First-principles data

tetragonal Pa2Ag2BaS7 (space group I4/mmm) / r2SCAN+rVV10 shifted to the HSE06 gap / ordinary refractive index at 589 nm: 3.54 / nc(589 nm): 3.96
cubic ZnAu2Ni (space group Fm-3m) / r2SCAN / optical absorption per unit volume of a small spherical particle in water between 400 and 700 nm: 21 μm²/μm³ / optical absorption per unit volume of a small spherical particle in water between 700 and 1350 nm: 5.2 μm²/μm³